First-principles data

| Compound | Space group | Case | Functional | Remark | Result |
|---|---|---|---|---|---|
| cubic SnPtGe | F4̄3m, no. 216 | - | DFT-r2SCAN | - | E_f -0.33 eV/atom |
| tetragonal Ge₃Si₂C | I4̄m2, no. 119 | - | DFT-PBEsol | - | lowest zone-centre optic mode frequency (negative when imaginary) 86.89 cm-1 |
| orthorhombic SbInO₃ | Pna2₁, no. 33 | - | DFT-r2SCAN | - | a-axis lattice constant 5.944 angstrom; b-axis lattice constant 5.390 angstrom; lattice parameter c 8.633 angstrom; ρ 6.835 g/cc; mean NN distance 2.067 angstrom |
| tetragonal Ru₂NiGa | P4/mmm, no. 123 | - | PET-OMat-S (machine-learned potential) | without LO-TO splitting | highest Γ-point phonon frequency 264 cm-1 |
| monoclinic Cs₂ScInTe₄ | C2, no. 5 | - | PET-OMat-S (machine-learned potential) | - | incompressibility 9 GPa |
| orthorhombic AlB₂N₃ | Cmc2₁, no. 36 | (001)-plane biaxial strain: +2% | DFT-PBEsol | - | strain energy per atom 12.28 meV/atom; mean in-plane stress σ∥ (positive = tensile) 13.47 GPa |
| trigonal Cu₂HfP₂ | P3̄m1, no. 164 | - | DFT-PBEsol | - | volume per atom 14.8 Å^3/atom |
| LaNbO4 | I41/a | -0.8% biaxial strain in the (001) plane | DFT-r2SCAN | - | strain energy per atom 1.439 meV/atom; mean in-plane stress σ∥ (positive = tensile) -2.064 GPa |